Si at the B position in tetragonal GaBP2 in #115 (12.5% Si) was studied in r2SCAN meta-GGA, where its calculated largest eigenvalue gap in the neighborhood of the Fermi level equals 0.863 eV and its calculated occupied-unoccupied gap equals 0.000 eV.